formula; space group; case; functional; result
orthorhombic CuBiH4; Cmmm; -; PBE+D3(BJ); "length of lattice vector a 6.258 angstrom; b-axis lattice constant 6.903 angstrom; lattice constant c 3.046 angstrom; crystallographic density Dx 6.979 g/cm³; mean NN distance 1.771 angstrom; shortest H–neighbor distance in the first coordination shell 1.617 angstrom"
tetragonal HfTiO4; I-4m2; (001) biaxial strain, ε = +0.8%; MACE-MPA-0 (machine-learned potential); lowest zone-centre optic mode frequency (negative when imaginary) -170.2 cm^-1